{"formula": "wurtzite Al0.75Sc0.25N with Zn on 2.08% of the cation sites and Hf on 2.08% of the cation sites", "case": "stress-free, one quasi-random Al34Sc12HfZnN48 cell, single domain", "xc": "r²SCAN+rVV10", "remark": "not checked against measurements", "stiffness tensor element c11 [GPa]": 324, "stiffness tensor element c12 [GPa]": 148, "stiffness tensor element c13 [GPa]": 130, "stiffness tensor element c33 [GPa]": 246, "stiffness tensor element c44 [GPa]": 102}
{"formula": "ZrO₂:Ba (Pca2₁, 3.12% cation-site substitution, 1.56% of O sites vacant for charge balance)", "case": "(001) film at +2% biaxial strain, one quasi-random Zr31BaO63 cell, single domain, axis 1 the long one and 3 along the polarization as counted from fluorite", "xc": "r2SCAN", "remark": "not checked against measurements", "stiffness tensor element c11 [GPa]": 185, "stiffness tensor element c22 [GPa]": 320, "stiffness tensor element c33 [GPa]": 324, "stiffness tensor element c23 [GPa]": 97, "stiffness tensor element c13 [GPa]": 49, "stiffness tensor element c12 [GPa]": 44}
{"formula": "polar orthorhombic (Pca21) ZrO2 with Lu on 6.25% of the cation sites and Ta on 6.25% of the cation sites", "case": "stress-free, one quasi-random Zr28Lu2Ta2O64 cell, single domain, axis 1 the long one and 3 along the polarization as counted from fluorite", "xc": "HSE06", "remark": "not checked against measurements", "stiffness tensor element c11 [GPa]": 341, "stiffness tensor element c22 [GPa]": 397, "stiffness tensor element c33 [GPa]": 390, "stiffness tensor element c23 [GPa]": 129, "stiffness tensor element c13 [GPa]": 98, "stiffness tensor element c12 [GPa]": 130}
{"formula": "wurtzite-type Ga₀.₇₅Sc₀.₂₅N with lanthanum substituted on 12.5% of the cation sites", "case": "stress-free, one quasi-random Ga30Sc12La6N48 cell, single domain", "xc": "r²SCAN+rVV10", "remark": "not checked against measurements", "stiffness tensor element c11 [GPa]": 223, "stiffness tensor element c12 [GPa]": 130, "stiffness tensor element c13 [GPa]": 110, "stiffness tensor element c33 [GPa]": 208, "stiffness tensor element c44 [GPa]": 63}
{"formula": "Zr-substituted wurtzite Zn₀.₆₇Mg₀.₃₃O (cation-site fraction 2.08%) with compensating cation vacancies (cation-site fraction 2.08%)", "case": "stress-free, one quasi-random Zn30Mg16ZrO48 cell, single domain", "xc": "r²SCAN+rVV10", "remark": "not checked against measurements", "stiffness tensor element c11 [GPa]": 197, "stiffness tensor element c12 [GPa]": 121, "stiffness tensor element c13 [GPa]": 105, "stiffness tensor element c33 [GPa]": 134, "stiffness tensor element c44 [GPa]": 43}
{"formula": "wurtzite Al0.67Sc0.33N with Ga on 8.33% of the cation sites", "case": "(0001) film at +1% biaxial strain, one quasi-random Al28Sc16Ga4N48 cell, single domain", "xc": "LDA", "remark": "not checked against measurements", "stiffness tensor element c11 [GPa]": 301, "stiffness tensor element c12 [GPa]": 155, "stiffness tensor element c13 [GPa]": 138, "stiffness tensor element c33 [GPa]": 167, "stiffness tensor element c44 [GPa]": 106}
{"formula": "Hf₀.₅Zr₀.₅O₂ in the polar orthorhombic Pca2_1 structure with Al replacing 6.25% and Ce replacing 3.12% of the cations, charge-balanced by vacancies on 1.56% of the O sites", "case": "stress-free, one quasi-random Zr15Hf14Al2CeO63 cell, single domain, axis 1 the long one and 3 along the polarization as counted from fluorite", "xc": "r²SCAN+rVV10", "remark": "not checked against measurements", "stiffness tensor element c11 [GPa]": 346, "stiffness tensor element c22 [GPa]": 383, "stiffness tensor element c33 [GPa]": 369, "stiffness tensor element c23 [GPa]": 129, "stiffness tensor element c13 [GPa]": 108, "stiffness tensor element c12 [GPa]": 140}
{"formula": "wurtzite AlN with Ca on 12.5% of the cation sites and Sn on 12.5% of the cation sites", "case": "stress-free, one quasi-random Al36Ca6Sn6N48 cell, single domain", "xc": "HSE06", "remark": "not checked against measurements", "stiffness tensor element c11 [GPa]": 311, "stiffness tensor element c12 [GPa]": 127, "stiffness tensor element c13 [GPa]": 106, "stiffness tensor element c33 [GPa]": 286, "stiffness tensor element c44 [GPa]": 92}
{"formula": "Zn/Nb co-substituted wurtzite GaN with cation-site fractions of 8.33% Zn and 4.17% Nb", "case": "stress-free, one quasi-random Ga42Zn4Nb2N48 cell, single domain", "xc": "PBEsol", "remark": "not checked against measurements", "stiffness tensor element c11 [GPa]": 321, "stiffness tensor element c12 [GPa]": 127, "stiffness tensor element c13 [GPa]": 98, "stiffness tensor element c33 [GPa]": 348, "stiffness tensor element c44 [GPa]": 84}
{"formula": "polar orthorhombic (Pca21) Hf₀.₅Zr₀.₅O₂", "case": "(001) film at +3% biaxial strain, one quasi-random Hf16Zr16O64 cell, single domain, axis 1 the long one and 3 along the polarization as counted from fluorite", "xc": "LDA", "remark": "not checked against measurements", "stiffness tensor element c11 [GPa]": 250, "stiffness tensor element c22 [GPa]": 364, "stiffness tensor element c33 [GPa]": 334, "stiffness tensor element c23 [GPa]": 107, "stiffness tensor element c13 [GPa]": 74, "stiffness tensor element c12 [GPa]": 69}
{"formula": "Pca2_1 HfO₂:Sn with 6.25% Sn on the cation sublattice and 1.56% uncompensated O vacancies on the O sublattice", "case": "stress-free, one quasi-random Hf30Sn2O63 cell, single domain, axis 1 the long one and 3 along the polarization as counted from fluorite", "xc": "r²SCAN+rVV10", "remark": "not checked against measurements", "stiffness tensor element c11 [GPa]": 372, "stiffness tensor element c22 [GPa]": 390, "stiffness tensor element c33 [GPa]": 388, "stiffness tensor element c23 [GPa]": 125, "stiffness tensor element c13 [GPa]": 103, "stiffness tensor element c12 [GPa]": 137}
{"formula": "ZrO₂:Zn (Pca2₁, 3.12% cation-site substitution, 1.56% of O sites vacant for charge balance)", "case": "stress-free, one quasi-random Zr31ZnO63 cell, single domain, axis 1 the long one and 3 along the polarization as counted from fluorite", "xc": "PBEsol", "remark": "not checked against measurements", "stiffness tensor element c11 [GPa]": 340, "stiffness tensor element c22 [GPa]": 358, "stiffness tensor element c33 [GPa]": 358, "stiffness tensor element c23 [GPa]": 123, "stiffness tensor element c13 [GPa]": 108, "stiffness tensor element c12 [GPa]": 134}
{"formula": "polar orthorhombic (Pca21) HfO2 with Te on 6.25% of the cation sites", "case": "stress-free, one quasi-random Hf30Te2O64 cell, single domain, axis 1 the long one and 3 along the polarization as counted from fluorite", "xc": "r2SCAN", "remark": "not checked against measurements", "stiffness tensor element c11 [GPa]": 365, "stiffness tensor element c22 [GPa]": 389, "stiffness tensor element c33 [GPa]": 387, "stiffness tensor element c23 [GPa]": 127, "stiffness tensor element c13 [GPa]": 109, "stiffness tensor element c12 [GPa]": 143}
{"formula": "wurtzite GaN with Zn on 12.5% of the cation sites and Ti on 12.5% of the cation sites", "case": "stress-free, one quasi-random Ga36Zn6Ti6N48 cell, single domain", "xc": "HSE06", "remark": "not checked against measurements", "stiffness tensor element c11 [GPa]": 328, "stiffness tensor element c12 [GPa]": 136, "stiffness tensor element c13 [GPa]": 107, "stiffness tensor element c33 [GPa]": 330, "stiffness tensor element c44 [GPa]": 87}
{"formula": "polar orthorhombic (Pca21) HfO₂", "case": "(001) film at 0% biaxial strain, single domain, axis 1 the long one and 3 along the polarization as counted from fluorite", "xc": "PBEsol", "remark": "not checked against measurements", "stiffness tensor element c11 [GPa]": 395, "stiffness tensor element c22 [GPa]": 400, "stiffness tensor element c33 [GPa]": 390, "stiffness tensor element c23 [GPa]": 132, "stiffness tensor element c13 [GPa]": 120, "stiffness tensor element c12 [GPa]": 155}
{"formula": "wurtzite AlN co-doped with Mg on 4.17% of cation sites and O on 4.17% of anion sites", "case": "stress-free, one quasi-random Al46Mg2N46O2 cell, single domain", "xc": "r2SCAN", "remark": "not checked against measurements", "stiffness tensor element c11 [GPa]": 393, "stiffness tensor element c12 [GPa]": 136, "stiffness tensor element c13 [GPa]": 106, "stiffness tensor element c33 [GPa]": 364, "stiffness tensor element c44 [GPa]": 119}